Simulation summary

crystal	symmetry	system	functional	remark	²⁷Al principal hyperfine constant Aii (smallest in magnitude) [MHz]	intermediate-magnitude principal value of the ²⁷Al hyperfine tensor [MHz]	largest-magnitude principal component of A(²⁷Al) [MHz]
wurtzite aluminium nitride	P6₃mc	Pt_Al center, charge +2, spin 1/2, about Cs symmetry, nucleus: Al with 4 N at 1.86 to 1.90 Å, 3.23 Å from the atom with the most spin, mean of 2 alike	DFT-HSE06	the isotropic part lacks core polarization	0.77	0.91	6.31